{"compound": "CsLi2I3", "space_group": "P-4m2", "method": "r2SCAN+rVV10", "Cs 5p electron count per atom (filled states)": 6.0, "occupied Cs 5p band centre relative to the VBM [eV]": -7.29, "I 5p electron count per atom (filled states)": 5.7, "occupied I 5p band centre relative to the VBM [eV]": -0.97}
{"compound": "monoclinic SrPdPtBi2", "space_group": "No. 11", "method": "r2SCAN+rVV10", "Pd 4d electron count per atom (filled states)": 9.5, "normalized first moment of the occupied Pd 4d projected density of states about EF [eV]": -2.90, "Pt 5d electron count per atom (filled states)": 9.2, "normalized first moment of the occupied Pt 5d projected density of states about EF [eV]": -3.31, "Bi 6s electron count per atom (filled states)": 1.8, "normalized first moment of the occupied Bi 6s projected density of states about EF [eV]": -11.24}
{"compound": "orthorhombic Nb4VW3", "space_group": "No. 47", "method": "r²SCAN", "Nb 4d electron count per atom (filled states)": 4.3, "normalized first moment of the occupied Nb 4d projected density of states about EF [eV]": -2.10, "V 3d electron count per atom (filled states)": 3.8, "normalized first moment of the occupied V 3d projected density of states about EF [eV]": -1.47, "W 5d electron count per atom (filled states)": 5.0, "normalized first moment of the occupied W 5d projected density of states about EF [eV]": -2.02}
{"compound": "tetragonal MnPdPt4As", "space_group": "No. 123", "method": "r²SCAN", "As 4s electron count per atom (filled states)": 1.6, "normalized first moment of the occupied As 4s projected density of states about EF [eV]": -12.65, "As 4p electron count per atom (filled states)": 3.4, "normalized first moment of the occupied As 4p projected density of states about EF [eV]": -5.72}
{"compound": "triclinic C28H24N2O4S2", "space_group": "No. 2", "method": "r2SCAN+rVV10", "N 2p electron count per atom (filled states)": 3.9, "occupied N 2p band centre relative to the VBM [eV]": -5.77, "S 3p electron count per atom (filled states)": 1.5, "occupied S 3p band centre relative to the VBM [eV]": -7.82}
{"compound": "C18H16N2PtS2", "space_group": "Cc", "method": "r2SCAN+rVV10", "N 2p electron count per atom (filled states)": 3.3, "occupied N 2p band centre relative to the VBM [eV]": -6.11, "H 1s electron count per atom (filled states)": 0.7, "occupied H 1s band centre relative to the VBM [eV]": -6.15, "Pt 5d electron count per atom (filled states)": 8.6, "occupied Pt 5d band centre relative to the VBM [eV]": -1.89}
{"compound": "NiPd4Cu", "space_group": "P4/mmm", "method": "r²SCAN", "Ni 3d electron count per atom (filled states)": 8.7, "normalized first moment of the occupied Ni 3d projected density of states about EF [eV]": -2.17, "Pd 4d electron count per atom (filled states)": 9.3, "normalized first moment of the occupied Pd 4d projected density of states about EF [eV]": -2.70, "Cu 3d electron count per atom (filled states)": 9.8, "normalized first moment of the occupied Cu 3d projected density of states about EF [eV]": -2.12}
{"compound": "Fe3OF7", "space_group": "Cc", "method": "r2SCAN+U", "Fe 3d electron count per atom (filled states)": 5.6, "occupied Fe 3d band centre relative to the VBM [eV]": -5.70, "O 2p electron count per atom (filled states)": 5.1, "occupied O 2p band centre relative to the VBM [eV]": -1.73, "F 2p electron count per atom (filled states)": 5.7, "occupied F 2p band centre relative to the VBM [eV]": -3.15}
{"compound": "Fe4Ir2AlSi", "space_group": "P-4m2", "method": "r²SCAN", "Si 3p electron count per atom (filled states)": 3.1, "normalized first moment of the occupied Si 3p projected density of states about EF [eV]": -5.06}
{"compound": "orthorhombic LaPdGa2", "space_group": "No. 65", "method": "r²SCAN", "La 5d electron count per atom (filled states)": 2.0, "normalized first moment of the occupied La 5d projected density of states about EF [eV]": -2.14, "La 4f electron count per atom (filled states)": 0.1, "normalized first moment of the occupied La 4f projected density of states about EF [eV]": -1.56, "Pd 4d electron count per atom (filled states)": 9.2, "normalized first moment of the occupied Pd 4d projected density of states about EF [eV]": -3.57}
{"compound": "hexagonal Y6MoSb2", "space_group": "No. 189", "method": "r2SCAN+rVV10", "Y 4d electron count per atom (filled states)": 2.0, "normalized first moment of the occupied Y 4d projected density of states about EF [eV]": -1.60, "Mo 4d electron count per atom (filled states)": 5.5, "normalized first moment of the occupied Mo 4d projected density of states about EF [eV]": -1.32, "Sb 5s electron count per atom (filled states)": 1.5, "normalized first moment of the occupied Sb 5s projected density of states about EF [eV]": -9.81}
{"compound": "TlAgCeF6", "space_group": "P-31c", "method": "r²SCAN", "Ce 5d electron count per atom (filled states)": 1.2, "occupied Ce 5d band centre relative to the VBM [eV]": -4.27, "Ce 4f electron count per atom (filled states)": 0.8, "occupied Ce 4f band centre relative to the VBM [eV]": -3.07, "F 2p electron count per atom (filled states)": 5.5, "occupied F 2p band centre relative to the VBM [eV]": -3.50}
{"compound": "orthorhombic Zr7Co2Pt2", "space_group": "No. 44", "method": "r²SCAN", "Zr 4d electron count per atom (filled states)": 3.1, "normalized first moment of the occupied Zr 4d projected density of states about EF [eV]": -1.96, "Co 3d electron count per atom (filled states)": 7.9, "normalized first moment of the occupied Co 3d projected density of states about EF [eV]": -2.00, "Pt 5d electron count per atom (filled states)": 8.9, "normalized first moment of the occupied Pt 5d projected density of states about EF [eV]": -4.10}
{"compound": "KGaHfCl6", "space_group": "P-31c", "method": "r2SCAN+rVV10", "K 3p electron count per atom (filled states)": 6.0, "occupied K 3p band centre relative to the VBM [eV]": -12.10, "Ga 4s electron count per atom (filled states)": 2.0, "occupied Ga 4s band centre relative to the VBM [eV]": -2.52, "Ga 4p electron count per atom (filled states)": 0.7, "Hf 5d electron count per atom (filled states)": 2.4}
{"compound": "orthorhombic BiMgZnO4", "space_group": "No. 74", "method": "r²SCAN", "Bi 6s electron count per atom (filled states)": 1.5, "occupied Bi 6s band centre relative to the VBM [eV]": -9.44, "Bi 6p electron count per atom (filled states)": 1.2, "occupied Bi 6p band centre relative to the VBM [eV]": -5.44, "Zn 3d electron count per atom (filled states)": 9.9, "occupied Zn 3d band centre relative to the VBM [eV]": -6.05}
{"compound": "monoclinic Hf8Co2Pt", "space_group": "No. 12", "method": "r²SCAN", "Hf 5d electron count per atom (filled states)": 3.1, "normalized first moment of the occupied Hf 5d projected density of states about EF [eV]": -2.18, "Co 3d electron count per atom (filled states)": 7.8, "normalized first moment of the occupied Co 3d projected density of states about EF [eV]": -2.24, "Pt 5d electron count per atom (filled states)": 8.8, "normalized first moment of the occupied Pt 5d projected density of states about EF [eV]": -4.52}
{"compound": "orthorhombic MnGa2TeO8", "space_group": "No. 65", "method": "r2SCAN+U", "Mn 3d electron count per atom (filled states)": 4.7, "occupied Mn 3d band centre relative to the VBM [eV]": -4.26, "Ga 4s electron count per atom (filled states)": 0.5, "occupied Ga 4s band centre relative to the VBM [eV]": -6.30, "Ga 4p electron count per atom (filled states)": 0.7, "occupied Ga 4p band centre relative to the VBM [eV]": -4.32}
{"compound": "orthorhombic Ba3P2O", "space_group": "No. 55", "method": "r2SCAN+rVV10", "Ba 5p electron count per atom (filled states)": 5.9, "occupied Ba 5p band centre relative to the VBM [eV]": -13.35, "P 3p electron count per atom (filled states)": 4.4, "occupied P 3p band centre relative to the VBM [eV]": -2.27, "O 2p electron count per atom (filled states)": 5.3, "occupied O 2p band centre relative to the VBM [eV]": -2.85}
{"compound": "triclinic Ca2TaVO6", "space_group": "No. 2", "method": "r2SCAN+U", "Ta 5d electron count per atom (filled states)": 2.4, "occupied Ta 5d band centre relative to the VBM [eV]": -5.56, "V 3d electron count per atom (filled states)": 3.1, "occupied V 3d band centre relative to the VBM [eV]": -2.39, "O 2p electron count per atom (filled states)": 5.1, "occupied O 2p band centre relative to the VBM [eV]": -4.07}
{"compound": "tetragonal Rb4Np3O10", "space_group": "No. 139", "method": "r2SCAN+U", "Rb 4p electron count per atom (filled states)": 5.9, "normalized first moment of the occupied Rb 4p projected density of states about EF [eV]": -10.95, "Np 6d electron count per atom (filled states)": 1.6, "normalized first moment of the occupied Np 6d projected density of states about EF [eV]": -4.63, "Np 5f electron count per atom (filled states)": 3.6, "normalized first moment of the occupied Np 5f projected density of states about EF [eV]": -2.65}
{"compound": "cubic ordered GaAs0.875P0.125", "space_group": "No. 216", "method": "r²SCAN", "Ga 4s electron count per atom (filled states)": 1.1, "occupied Ga 4s band centre relative to the VBM [eV]": -7.03, "Ga 4p electron count per atom (filled states)": 1.8, "As 4s electron count per atom (filled states)": 1.4, "occupied As 4s band centre relative to the VBM [eV]": -11.01, "As 4p electron count per atom (filled states)": 3.6}
{"compound": "orthorhombic SrPtBi", "space_group": "No. 62", "method": "r2SCAN+rVV10", "Pt 5d electron count per atom (filled states)": 9.3, "normalized first moment of the occupied Pt 5d projected density of states about EF [eV]": -2.89, "Bi 6s electron count per atom (filled states)": 1.8, "normalized first moment of the occupied Bi 6s projected density of states about EF [eV]": -11.29, "Bi 6p electron count per atom (filled states)": 3.8, "normalized first moment of the occupied Bi 6p projected density of states about EF [eV]": -3.02}
{"compound": "tetragonal YScNb2Ge2", "space_group": "No. 99", "method": "r²SCAN", "Y 4d electron count per atom (filled states)": 2.1, "normalized first moment of the occupied Y 4d projected density of states about EF [eV]": -2.06, "Sc 3d electron count per atom (filled states)": 1.7, "normalized first moment of the occupied Sc 3d projected density of states about EF [eV]": -1.55, "Nb 4d electron count per atom (filled states)": 4.3, "normalized first moment of the occupied Nb 4d projected density of states about EF [eV]": -1.99}
{"compound": "monoclinic EuGa3(BO3)4", "space_group": "No. 5", "method": "r²SCAN", "Eu 5d electron count per atom (filled states)": 1.0, "occupied Eu 5d band centre relative to the VBM [eV]": -3.29, "Eu 4f electron count per atom (filled states)": 6.2, "occupied Eu 4f band centre relative to the VBM [eV]": -1.07, "Ga 4s electron count per atom (filled states)": 0.5, "occupied Ga 4s band centre relative to the VBM [eV]": -6.77}
{"compound": "tetragonal Hf2RhSi2", "space_group": "No. 127", "method": "r²SCAN", "Hf 5d electron count per atom (filled states)": 3.2, "normalized first moment of the occupied Hf 5d projected density of states about EF [eV]": -2.79, "Rh 4d electron count per atom (filled states)": 8.3, "normalized first moment of the occupied Rh 4d projected density of states about EF [eV]": -3.28, "Si 3p electron count per atom (filled states)": 2.9, "normalized first moment of the occupied Si 3p projected density of states about EF [eV]": -4.08}
{"compound": "trigonal SrZn2Bi2", "space_group": "No. 164", "method": "r2SCAN+rVV10", "Zn 3d electron count per atom (filled states)": 10, "normalized first moment of the occupied Zn 3d projected density of states about EF [eV]": -7.63, "Bi 6s electron count per atom (filled states)": 1.8, "normalized first moment of the occupied Bi 6s projected density of states about EF [eV]": -11.24, "Bi 6p electron count per atom (filled states)": 4.7, "normalized first moment of the occupied Bi 6p projected density of states about EF [eV]": -2.54}
{"compound": "trigonal LiPbLaCl6", "space_group": "No. 163", "method": "r2SCAN+rVV10", "Pb 6s electron count per atom (filled states)": 2.0, "occupied Pb 6s band centre relative to the VBM [eV]": -5.79, "Pb 6p electron count per atom (filled states)": 1.2, "La 5d electron count per atom (filled states)": 1.5, "La 4f electron count per atom (filled states)": 0.2, "occupied La 4f band centre relative to the VBM [eV]": -1.34}
{"compound": "monoclinic KBaCuBr4", "space_group": "No. 11", "method": "r2SCAN+rVV10", "Br 4p electron count per atom (filled states)": 5.7, "occupied Br 4p band centre relative to the VBM [eV]": -3.18}
{"compound": "monoclinic Ca3Cr2Si4O14", "space_group": "No. 15", "method": "r2SCAN+U", "Cr 3d electron count per atom (filled states)": 4.1, "occupied Cr 3d band centre relative to the VBM [eV]": -2.47, "Si 3p electron count per atom (filled states)": 0.9, "occupied Si 3p band centre relative to the VBM [eV]": -6.44, "O 2p electron count per atom (filled states)": 5.2, "occupied O 2p band centre relative to the VBM [eV]": -4.47}
{"compound": "tetragonal MgHf8", "space_group": "No. 139", "method": "r²SCAN", "Hf 5d electron count per atom (filled states)": 3.1, "normalized first moment of the occupied Hf 5d projected density of states about EF [eV]": -1.49}
{"compound": "tetragonal ErFe2Ge2", "space_group": "No. 139", "method": "r²SCAN", "Ge 4p electron count per atom (filled states)": 3.2, "normalized first moment of the occupied Ge 4p projected density of states about EF [eV]": -3.53}
{"compound": "rhombohedral YNi2CuGa4", "space_group": "No. 166", "method": "r²SCAN", "Ga 4s electron count per atom (filled states)": 1.1, "normalized first moment of the occupied Ga 4s projected density of states about EF [eV]": -7.01, "Ga 4p electron count per atom (filled states)": 2.4, "normalized first moment of the occupied Ga 4p projected density of states about EF [eV]": -3.76}